LAK on r²SCAN geometries gives an O atom (bonded to 2 In and 2 Zn; 3.81 Å from the defect) (the higher in coupling of 2 such) at interstitial H (charge -1; as a hydroxyl; nearest metals In at 2.6 Å, In at 2.7 Å, In at 3.2 Å, In at 3.2 Å and In at 3.4 Å) in non-crystalline In-Zn oxide of metal composition In:Zn = 1:1 (remark: such values missed their lab check; a learned potential made the glass; it may ionize in a larger cell; metals trap two of the electrons, and in HSE06 such forms are almost never as stable as charge +1) a ¹⁷O C_Q of 2.84 MHz.
LAK on r²SCAN geometries gives an O atom (bonded to 2 Ga and 1 Zn at 1.82 to 2.06 Å) in non-crystalline Ga-Zn oxide of metal composition Ga:Zn = 5:1 (pristine structure from quench run 7) (remark: such values missed their lab check; a learned potential made the glass) a ¹⁷O C_Q of 4.25 MHz.
DFT (r2SCAN) gives an O atom (neighbours Ga at 1.86 Å (which has 3 O), Ga at 1.89 Å (4 O), Zn at 1.99 Å (4 O); H at 2.16 Å; 2.16 Å from the defect) at an O vacancy with one H 3.9 Å away (charge -1; as H on metal; the missing O was bonded to 3 Ga; the metals nearest to the vacant site are Ga at 1.3 Å, Ga at 1.5 Å, Zn at 1.8 Å, Zn at 3.2 Å and Zn at 3.3 Å) in non-crystalline Ga-Zn oxide of metal composition Ga:Zn = 1:1 (remark: such values missed their lab check; a learned potential made the glass; metals trap two of the electrons) a ¹⁷O C_Q of 6.35 MHz and an electric field gradient asymmetry parameter of 0.11.
LAK on r²SCAN geometries predicts that an O atom (bonded to 1 In and 2 Ga; 3.05 Å from the defect) at interstitial H (charge +1; as a hydroxyl; nearest metals Ga at 2.3 Å, Ga at 2.4 Å, Zn at 2.5 Å, Zn at 2.6 Å and Ga at 3.1 Å) in amorphous In-Ga-Zn oxide (In:Ga:Zn = 1:4:1) (remark: such values missed their lab check; a learned potential made the glass) has a ¹⁷O C_Q of 5.30 MHz.
LAK on r²SCAN geometries gives an O atom (bonded to 3 In and 1 Ga; 3.09 Å from the defect) at an O vacancy holding one H (charge +1; as H on metal; the missing O was bonded to 4 In; nearest metals In at 2.0 Å, In at 2.2 Å, In at 2.3 Å, In at 2.6 Å and In at 3.6 Å) in non-crystalline In-Ga oxide of metal composition In:Ga = 2:1 (remark: such values missed their lab check; a learned potential made the glass) a ¹⁷O C_Q of 1.49 MHz.
DFT (r2SCAN) predicts that an O atom (bonded to 1 In and 2 Ga; 2.38 Å from the defect) at interstitial H (charge -1; as H on metal; nearest metals In at 1.8 Å, Ga at 2.3 Å, Ga at 2.5 Å, In at 3.0 Å and In at 3.1 Å) in non-crystalline In-Ga oxide of metal composition In:Ga = 1:2 (remark: such values missed their lab check; a learned potential made the glass; usually not the lowest form at this charge) has a ¹⁷O C_Q of 5.20 MHz and an electric field gradient asymmetry parameter of 0.39.
DFT (r2SCAN) gives an O atom (bonded to 1 In and 2 Zn; 3.77 Å from the defect) at an O vacancy holding two H (charge +2; as one H on metal and a hydroxyl; the missing O was bonded to 4 In; nearest metals In at 2.2 Å, In at 2.2 Å, In at 2.5 Å, Zn at 3.0 Å and In at 3.1 Å) in a-In–Ga–Zn–O with cation ratio In:Ga:Zn = 2:1:3 (remark: such values missed their lab check; a learned potential made the glass; includes a lasting rearrangement of the glass) a ¹⁷O C_Q of 4.63 MHz and an electric field gradient asymmetry parameter of 0.58.
HSE06 on r²SCAN geometries predicts that an O atom (bonded to 4 In; 3.29 Å from the defect) at an O vacancy (charge 0; the missing O was bonded to 4 In; nearest metals In at 1.5 Å, In at 2.2 Å, In at 2.2 Å, In at 2.5 Å and In at 3.7 Å) in non-crystalline In-Ga oxide of metal composition In:Ga = 3:1 (remark: such values missed their lab check; a learned potential made the glass) has a ¹⁷O C_Q of -2.22 MHz.
HSE06 on r²SCAN geometries predicts that an O atom (bonded to 1 In and 2 Zn; to 1 In and 3 Zn without the defect; 2.84 Å from the defect) at interstitial H (charge -1; as H on metal; nearest metals Zn at 1.6 Å, Zn at 1.7 Å, In at 3.0 Å, Zn at 3.0 Å and In at 3.1 Å) in non-crystalline In-Zn oxide of metal composition In:Zn = 1:3 (remark: such values missed their lab check; a learned potential made the glass; the structure isn't a minimum in HSE06; usually not the lowest form at this charge; the sign means little, as η is near 1) has a ¹⁷O C_Q of 1.00 MHz.
LAK on r²SCAN geometries predicts that an O atom (neighbours Ga at 1.89 Å (which has 4 O), Ga at 1.93 Å (5 O), In at 2.23 Å (6 O), In at 2.51 Å (5 O); 3.37 Å from the defect) at an O vacancy holding one H (charge +1; as H on metal; the missing O was bonded to 1 In, 1 Ga and 2 Zn; nearest metals Zn at 1.9 Å, Zn at 2.0 Å, Ga at 2.1 Å, In at 2.4 Å and In at 3.3 Å) in a-In–Ga–Zn–O with cation ratio In:Ga:Zn = 2:3:1 (remark: such values missed their lab check; a learned potential made the glass; the sign means little, as η is near 1) has a ¹⁷O C_Q of -2.19 MHz and an electric field gradient asymmetry parameter of 0.84.
r²SCAN with semicore states gives an O atom (bonded to 1 In and 2 Ga at 1.84 to 2.21 Å) in non-crystalline In-Ga oxide of metal composition In:Ga = 1:5 (pristine structure from quench run 6) (remark: such values missed their lab check; a learned potential made the glass) a ¹⁷O C_Q of 6.34 MHz.
LAK on r²SCAN geometries predicts that an O atom (bonded to 2 In and 2 Zn; 3.58 Å from the defect) at interstitial H (charge -1; as a hydroxyl; nearest metals Ga at 2.3 Å, Ga at 2.4 Å, In at 2.8 Å, In at 2.8 Å and Zn at 2.9 Å) in amorphous In-Ga-Zn oxide (In:Ga:Zn = 1:1:2) (remark: such values missed their lab check; a learned potential made the glass; it may ionize in a larger cell; metals trap two of the electrons, and in HSE06 such forms are almost never as stable as charge +1; includes a lasting rearrangement of the glass) has a ¹⁷O C_Q of 2.14 MHz.
r²SCAN with semicore states gives an O atom (bonded to 1 In and 3 Zn at 1.91 to 2.36 Å) in a-In–Ga–Zn–O with cation ratio In:Ga:Zn = 2:1:2 (pristine structure from quench run 7) (remark: such values missed their lab check; a learned potential made the glass) a ¹⁷O C_Q of -2.63 MHz.
DFT (r2SCAN) predicts that an O atom (bonded to 4 In; 2.83 Å from the defect) at interstitial H (charge -1; as a hydroxyl; nearest metals In at 2.6 Å, In at 2.7 Å, In at 2.9 Å, In at 3.2 Å and In at 3.2 Å) in amorphous In2O3 (a-In2O3) (remark: such values missed their lab check; a learned potential made the glass; metals trap two of the electrons, and in HSE06 such forms are almost never as stable as charge +1; includes a lasting rearrangement of the glass) has a ¹⁷O C_Q of 3.24 MHz and an electric field gradient asymmetry parameter of 0.28.
LAK on r²SCAN geometries gives an O atom (bonded to 1 In and 2 Zn at 1.96 to 2.01 Å) in a-In–Ga–Zn–O with cation ratio In:Ga:Zn = 3:1:1 (pristine structure from quench run 7) (remark: such values missed their lab check; a learned potential made the glass) a ¹⁷O C_Q of 5.07 MHz.
HSE06 on r²SCAN geometries predicts that an O atom (bonded to 3 Ga; 3.01 Å from the defect) at an O vacancy holding one H (charge +1; as H on metal; the missing O was bonded to 3 Ga; nearest metals Ga at 1.7 Å, Ga at 1.9 Å, Ga at 2.8 Å, Ga at 2.9 Å and Ga at 3.2 Å) in amorphous Ga2O3 (remark: such values missed their lab check; a learned potential made the glass) has a ¹⁷O C_Q of 5.73 MHz.